Simulation summary

* SrCaAlNbO₆ (F-43m, no. 216): AM05 orientationally averaged electronic relative permittivity ε_r,∞ 4.636, long-wavelength refractive index n_∞ averaged over polarisation directions 2.153, linear birefringence (e-ray index minus o-ray index) 0.000
* CsAgI₂ (P4/nmm, no. 129): DFT-r2SCAN hole effective mass (harmonic mean over directions) 0.672 m₀
* NiAu₇ (Fm-3m, no. 225): MS-B86bl formation energy per atom 0.05 eV/atom
* TaTiC (Pmmn, no. 59), on the lattice of ZrTiC: DFT-PBEsol DOS near E_F (about ±0.2 eV) 0.616 states/eV per atom, direction-averaged ω_p 3.698 eV, directionally averaged resistivity–mean free path product 13.39 10⁻¹⁶ Ω m²